compound & symmetry & method & remark & result \\
\hline
trigonal Ag$_{2}$Cu$_{3}$Pt & P$\bar{3}$m1, trigonal & EAM (force field) & - & G$_{H}$ 40.19 GPa; VRH Young's modulus 108.7 GPa; elastic constant C$_{11}$ 199.0 GPa; elastic constant C$_{12}$ 100.6 GPa; elastic constant C$_{13}$ 75.42 GPa; elastic constant C$_{33}$ 200.0 GPa \\
tetragonal Mo$_{3}$TaHf$_{2}$ & P4mm, tetragonal & HSEsol & - & calculated VBM–CBM gap 0.00 eV \\
orthorhombic RhLi$_{3}$O$_{4}$ & Cmmm, orthorhombic & OFR2 & not the ground state & net magnetic moment μ 0.25 μ_B/atom \\
orthorhombic LuLaSe$_{2}$F$_{2}$ & Amm2, orthorhombic & r2SCAN & - & atomic volume 23.6 Å³/atom \\